Calculated properties

According to r2SCAN+rVV10, orthorhombic Al2 Cu1 O6 Sb1 (#58) has a total magnetic moment per atom of 0.0 μB per atom.
According to r2SCAN+rVV10, tetragonal F8 Hf1 Si1 (#84) has a total magnetic moment per atom of 0.0 μB per atom.
According to DFT-r2SCAN, orthorhombic Mo2 N3 Sc1 (#63) has a total magnetic moment per atom of 0.0 μB per atom.
At the r2SCAN+rVV10 level, Ru3Te5 (Cmc21) (remark: the magnetic order is undecided) shows a total magnetic moment per atom of 0.0 μB per atom.
According to DFT-r2SCAN, orthorhombic C1 Ni1 Sr1 (#64) (remark: the magnetic order is undecided) has a total magnetic moment per atom of 0.0 μB per atom.
According to DFT-r2SCAN, brezinaite (Cr₃S₄) (#12) has a total magnetic moment per atom of 0.0 μB per atom.
At the DFT-r2SCAN level, monoclinic Ag3 Ge1 O5 Sc1 (#12) shows a total magnetic moment per atom of 0.0 μB per atom.
According to DFT-r2SCAN, Co3NiPt5 (Cmcm) has a total magnetic moment per atom of 1.0 μB per atom.
At the DFT-r2SCAN level, Hf3CdB4 (P3m1) shows a total magnetic moment per atom of 0.0 μB per atom.
At the DFT-r2SCAN level, trigonal Be7 S4 Se10 Zn7 (#143) shows a total magnetic moment per atom of 0.0 μB per atom.
At the DFT-PBEsol level, L10 NiPd shows a total magnetic moment per atom of 0.5 μB per atom.
According to DFT-PBEsol, monoclinic Nb1 Te8 Ti5 (#6) has a total magnetic moment per atom of 0.0 μB per atom.
According to r2SCAN+U+rVV10, trigonal As2 Fe4 O9 (#150) has a total magnetic moment per atom of 0.0 μB per atom.
According to DFT-r2SCAN, tetragonal Co1 In1 Zn2 (#113) has a total magnetic moment per atom of 0.2 μB per atom.
At the DFT-r2SCAN level, orthorhombic Ge1 La1 Pd1 (#62) shows a total magnetic moment per atom of 0.0 μB per atom.
According to r2SCAN+rVV10, orthorhombic Nb1 P1 Se1 (#71) has a total magnetic moment per atom of 0.0 μB per atom.